## amorphous HfO2 with 6.7×10¹⁴ OH/cm², reaction O-H* + Hf(MeCp)2Me(OMe) → O-Hf(MeCp)2(OMe)* + CH4 (Hf(MeCp)2Me(OMe) = methoxo(methyl)bis(methylcyclopentadienyl)hafnium) at a full inhibitor layer of butylphosphonic acid (bound by BuPO3H2 + OH* → PC4H10O3* + H2O; 3.3 per nm²), less one molecule per cell,, 1.19 nm² cell, gas at 10 Pa
transition-state theory on optB88-vdW//r²SCAN+rVV10 results
remark: not checked against measurements; a product has no bond to the surface, and might desorb; a surface atom is drawn up, over an unknown barrier; an unconfirmed saddle; one patch of a glass that a learned potential made; the separated products may be too high; with estimated vibrations
log10(r_net / s⁻¹) per site at 150 °C, competing reactions neglected: 1.2
log10(r_net / s⁻¹) per site at 250 °C, competing reactions neglected: 1.9
log10(r_net / s⁻¹) per site at 350 °C, competing reactions neglected: 1.1

## Ag (silver), r2SCAN structure
LAK results
ρ₀ × λ, isotropic constant electron mean free path: 8.51 ×10⁻¹⁶ Ω m²

## amorphous In-Ga-Zn oxide (In:Ga:Zn = 1:4:1), Ga atom (bonded to 5 O; to 4 O without the defect; 3.17 Å from the defect) at an O vacancy holding two H (charge +2; as one H on metal and a hydroxyl; the missing O was bonded to 1 In and 2 Ga; nearest metals Ga at 1.6 Å, Ga at 2.0 Å, In at 2.6 Å, Ga at 3.2 Å and Ga at 3.3 Å)
r²SCAN results
remark: such values missed their lab check; a learned potential made the glass
nuclear quadrupole coupling constant C_Q of ⁷¹Ga: -20.4 MHz
quadrupolar asymmetry: 0.67

## acetylacetone dissociation (Hacac* → acac* + H*) on Ir(211), Hacac: acetylacetone (enol), acac: acetylacetonate
optB88-vdW//rev-vdW-DF2 results
remark: not checked against measurements
ΔEr (each adsorbed species calculated separately): -0.58 eV

## decomposition of surface-bound RuOF to surface-bound RuO and F on Ru(0001) with 23.6 coadsorbed B atoms per nm², 1.02 nm² cell
rev-vdW-DF2 results
remark: this method missed its lab check on clean surfaces' barriers; the layer has a lower arrangement that the search missed; the surface itself rearranges; the search may have missed a lower arrangement of the layer; only an estimate, as no saddle converged
ETS(covered) − ETS(clean), both relative to the gas phase: -2.47 eV

## amorphous oxide with a metal composition of In:Ga:Zn = 1:1:4, O atom (bonded to 4 Zn; 3.51 Å from the defect) at interstitial H (charge -1; as H on metal; nearest metals Zn at 1.7 Å, Zn at 1.7 Å, In at 2.8 Å, Ga at 3.0 Å and Zn at 3.4 Å)
r²SCAN results
remark: not checked against measurements; a learned potential made the glass; usually not the lowest form at this charge; without the cell's charged background, about 0.2 eV higher per unit of positive charge; with the core hole its sign may differ
initial-state contribution to the O 1s binding energy shift from the average over O atoms in the defect-free film: -0.04 eV
initial-state chemical shift of the O 1s XPS binding energy from the same atom's defect-free value: -0.04 eV

## gas-phase dissociative ionization e⁻ + SnMe(OMe) → SnMe⁺ + OCH3 + 2 e⁻
B2GP-PLYP-D3(BJ)//ωB97X-D3(BJ) results
remark: not checked against measurements
thermochemical threshold at 0 K: 10.14 eV

## a-InGaO (In:Ga = 1:2), O atom (bonded to 2 In and 1 Ga; 2.80 Å from the defect) at an O vacancy holding one H (charge -1; as H on metal; the missing O was bonded to 4 In; nearest metals In at 2.0 Å, In at 2.1 Å, In at 2.2 Å, In at 2.8 Å and Ga at 3.3 Å)
r²SCAN results
remark: not checked against measurements; a learned potential made the glass; metals trap two of the electrons, and in HSE06 such forms are almost never as stable as charge +1; without the cell's charged background, about 0.2 eV higher per unit of positive charge; with the core hole its sign may differ
initial-state contribution to the O 1s binding energy shift from the average over O atoms in the defect-free film: 0.12 eV
initial-state chemical shift of the O 1s XPS binding energy from the same atom's defect-free value: 0.14 eV

## gaseous Si(NMe2)(OMe)3, name: (dimethylamino)trimethoxysilane
ωB97M-V without VV10//ωB97X-D3(BJ) results
remark: not checked against measurements
α_iso (static, electronic): 15.7 Å3

## tetragonal (P42/nmc) ZrO2 with La on 6.25% of the cation sites, Al on 6.25% of the cation sites and compensating vacancies on 3.12% of the O sites, stress-free, one quasi-random Zr28La2Al2O62 cell
r²SCAN+rVV10 results
remark: not checked against measurements; the tetragonal cell is distorted, and is tetragonal only on average
shortest lattice parameter of the pseudocubic cell: 5.114 Å
second-longest pseudocubic lattice parameter: 5.121 Å
longest edge of the pseudocubic cell: 5.177 Å

## antiperovskite Sc3InC, r2SCAN structure
LAK results
remark: its Fermi surface is small, so slight doping could change this greatly
ballistic-limit conductance per cross-sectional area, current crossing the (001) plane: 0.0432 ×10¹⁵ S/m²
ballistic-limit conductance per cross-sectional area, current crossing the (110) plane: 0.0391 ×10¹⁵ S/m²
ballistic-limit conductance per cross-sectional area, current crossing the (111) plane: 0.0400 ×10¹⁵ S/m²

## isolated neutral Si–I diatomic system, lowest electronic state found, relative to the separate atoms
scalar-relativistic Hartree-Fock results
remark: not checked against measurements
two-body interaction energy at 0.6 Å separation: 833.6 eV
two-body interaction energy at 0.7 Å separation: 510.0 eV
two-body interaction energy at 0.8 Å separation: 315.8 eV
two-body interaction energy at 0.9 Å separation: 203.3 eV
two-body interaction energy at 1 Å separation: 136.4 eV
two-body interaction energy at 1.1 Å separation: 94.25 eV

## reaction Ta((CH3)3CN)(N(CH3)2)3* → Ta((CH3)3CN)(CH3NCH2)(N(CH3)2)2* + H* on Al-terminated Al3Ta(110) precovered with 15.1 H per nm², 1.86 nm² cell
harmonic transition-state theory on r²SCAN+rVV10//rev-vdW-DF2 results
remark: the same calculation in rev-vdW-DF2 missed its lab check on clean surfaces' barriers; may be too fast, as any rise to the separated fragments isn't counted
decadic logarithm of the forward rate coefficient in s⁻¹ at 200 °C: -4.1
decadic logarithm of the forward rate coefficient in s⁻¹ at 300 °C: -1.2
decadic logarithm of the forward rate coefficient in s⁻¹ at 400 °C: 0.9
log10 of the reactive uptake coefficient at 300 °C, excluding site blocking by the layer: -11.5

## amorphous oxide with a metal composition of In:Ga:Zn = 1:3:6, O atom (neighbours Ga at 1.82 Å (which has 4 O), Zn at 1.95 Å (4 O), Zn at 1.99 Å (4 O); 2.77 Å from the defect) at an O vacancy (charge +2; the missing O was bonded to 1 In, 2 Ga and 1 Zn; nearest metals Zn at 2.3 Å, In at 2.6 Å, Ga at 2.8 Å, Ga at 2.9 Å and Ga at 3.1 Å), 1 eV broadening, energy scale calibrated to ZnO's measured peak
r²SCAN with a full core hole results
remark: such values missed their lab check; a learned potential made the glass
O K-edge absorption onset at a cross section of 0.25 Mb: 531.89 eV
O K-edge XAS centroid (528–548 eV): 538.33 eV
position of the 1st of 2 absorption peaks at the O K edge: 534.6 eV
O K-edge absorption peak energy (2nd of 2 peaks): 543.4 eV

## protonation of adsorbed acac by CH3OH* to form Hacac* and CH3O* on Co(0001), Hacac: acetylacetone (enol), acac: acetylacetonate
harmonic transition-state theory on RPBE//rev-vdW-DF2 results
log10 of the forward rate constant in site⁻¹ s⁻¹ at 200 °C and unit coverages: 5.7
log10 of the forward rate constant in site⁻¹ s⁻¹ at 300 °C and unit coverages: 6.8
log10 of the forward rate constant in site⁻¹ s⁻¹ at 400 °C and unit coverages: 7.5
log10 of the site-normalized backward rate constant in s⁻¹ at unit coverages, 300 °C: 8.2

## cyclo[CH(SiH)CHCHCHCH]* → C5H5* + SiH* on the Si-terminated (011) surface of MnP-type RhSi (b < a < c)
rev-vdW-DF2 results
length of the breaking Si-C bond in the transition state: 2.21 Å
imaginary frequency of the transition state (magnitude, rigid slab): 108 cm^-1
Bader charge on the adsorbate in the transition state (net): -0.46 e
E_ZPE(TS) − E_ZPE(IS): -0.05 eV